| crystal | system | method | remark | thermodynamic transition level ε(+1/0) relative to the β-Ga₂O₃ VBM [eV] |
|---|---|---|---|---|
| Sn on Ga's site with added H near the interface of amorphous Al2O3 on β-Ga2O3(-201) | depth 0.5 Å in β-Ga₂O₃ (from interface 1) | r²SCAN | one site in one model; a metastable level in HSE06; includes a wider rearrangement of the stack; the same calculation in HSE06 missed its lab check | 1.50 |